Task: estimate the a collision-limit estimate on CCSD(T)//PBE0-D3(BJ) result for the gas-phase reaction HfCl4(thf) → HfCl4 + THF (thf: tetrahydrofuran) (remark: not checked against measurements).
Answer: upper bound on log10(k∞/s⁻¹) at 200 °C 7.6, upper bound on log10(k∞/s⁻¹) at 300 °C 9.4 and upper bound on log10(k∞/s⁻¹) at 400 °C 10.7

Q: What does rev-vdW-DF2 give for the elementary step CH2CHC(C)O* + O* → CHCHC(C)O* + OH* on Ru(10-15) (remark: not checked against measurements)?
A: The reaction energy with each species adsorbed separately is 0.47 eV.

Q: What does r²SCAN+rVV10//rev-vdW-DF2 give for an adlayer of CHC on Mo(111) (1.2 nm² cell) (remark: lies above a mixture of thinner and denser layers in rev-vdW-DF2)?
A: The adsorbate formation energy averaged over the layer, 11.6 nm⁻², with chemical potentials set by CH4(g) and H2(g) is 2.96 eV.

Q: What does HSE06-D3(BJ)//r²SCAN+rVV10 give for the etch step (*Si)2(*SiH)Si(OH) + H2O(g) → (*Si)2Si(OH)2 + *SiH2 (H2O breaking the Si-Si dimer bond) on one-OH-one-H-per-dimer Si(100)-(2×1) with all OH on the same side of the row (1.18 nm² surface cell) (remark: not checked against measurements)?
A: The initial-state adsorption energy E_ads (negative values indicate binding) is -0.63 eV and the ΔE_rxn (separated reactants → product) is -0.88 eV.

Task: estimate the PBE0-D3(BJ) on r²SCAN+rVV10 geometries result for the reaction Al-O + H2 → Al-H + H-O of one molecule with one Al-O bond in amorphous Al2O3 (mean over 3 typical bonds) (remark: barely checked against measurements; a learned potential made the glass; probably about 0.2 eV too low, to judge by coupled cluster on molecules; the search is unsure in glasses with a metal; many such bonds gave no path; at some sites the attacked bond doesn't fully break; at some sites a higher saddle may lie on the way).
Answer: transition-state energy relative to the gas-phase molecule and pristine glass 2.54 eV

Q: What does DFT-r2SCAN give for non-polar orthorhombic (Pbcn) Hf0.75Zr0.25O2 with uncompensated vacancies on 3.12% of the O sites (fully relaxed, single Hf24Zr8O62 SQS) (remark: not checked against measurements)?
A: The smallest pseudocubic lattice constant is 4.944 Å, the intermediate pseudo-cubic cell parameter is 5.202 Å and the long-axis lattice parameter of the pseudocubic cell is 5.694 Å.

Task: estimate the r²SCAN ΔSCF on r²SCAN+rVV10 geometries result for a surface Hf atom (bonded to 3 O and 4 F, and to O of the adsorbate; 2.1 Å below the adsorbate-free surface's top heavy atom) beside intact adsorbed iPrOH on fluorinated (-111) face of monoclinic-phase HfO2 carrying 18.3 fluorine atoms per square nanometer (adsorbed at an areal density of 0.76/nm²) (remark: its lab check passed, but had no case like this; the surface is metastable, as it has a lower form; its calibration, in a metal, may not carry over; a bond of the surface opens; less sure for a transition metal in a compound).
Answer: Hf 4f7/2 XPS peak position on a binding-energy scale zeroed at the adsorbate-free surface's vacuum level and calibrated with one measured line 24.78 eV

Task: estimate the DFT-r2SCAN result for wurtzite Al0.75Sc0.25N doped with 2.08% In on the cation sites (0 GPa, Al35Sc12InN48 quasirandom supercell, single configuration, one polar domain) (remark: not checked against measurements).
Answer: stiffness tensor element c11 327 GPa, stiffness tensor element c12 143 GPa, stiffness tensor element c13 126 GPa, stiffness tensor element c33 254 GPa and stiffness tensor element c44 103 GPa

Task: estimate the harmonic transition-state theory on RPBE//rev-vdW-DF2 result for the transfer of the acetylacetonate ligand from adsorbed Al(acac)Cl to the Al/Ir-terminated IrAl(110) surface to give adsorbed AlCl (acac: acetylacetonate) (remark: DFT didn't follow the whole path).
Answer: log10 of the rate constant of the forward reaction in s⁻¹ at 200 °C 0.9, log10 of the rate constant of the forward reaction in s⁻¹ at 300 °C 3.2, log10 of the rate constant of the forward reaction in s⁻¹ at 400 °C 4.9 and log10 of the reverse rate coefficient in s⁻¹ per surface site at 300 °C, for unit coverages of the reacting species 7.6

Task: estimate the B2GP-PLYP-D3(BJ)//ωB97X-D3(BJ) result for the gas-phase dissociative electron attachment e⁻ + Ga(NH2) → Ga + NH2⁻ (remark: not checked against measurements).
Answer: thermochemical reaction threshold ΔE(0 K) 3.04 eV

Task: estimate the DFT-r2SCAN result for a free-standing 0.59 nm diameter [110] nanowire of RhSi (P213) (14 atoms per repeat, as Rh7Si7, 300 K, current along the wire) (remark: not checked against measurements).
Answer: ballistic quantum conductance at ΔEF = -0.2 eV 0.741 G₀, ballistic quantum conductance at ΔEF = -0.1 eV 1.02 G₀, ballistic quantum conductance at ΔEF = +0.1 eV 1.14 G₀ and ballistic quantum conductance at ΔEF = +0.2 eV 1.26 G₀

Task: estimate the PBEsol ΔSCF on r²SCAN+rVV10 geometries result for a C atom (bonded to H, O and 2 C) of intact adsorbed AlMe2(OiPr) on bare, unpassivated (001) surface of the C54 polymorph of TiSi2 (adsorbed at an areal density of 0.64/nm²) (remark: its lab check passed, but had no case like this; the thin slab distorts; the surface is metastable, as it has a lower form; a bond of the surface opens).
Answer: C 1s binding energy (referenced to the Fermi level, calibrated to one measured line) 286.91 eV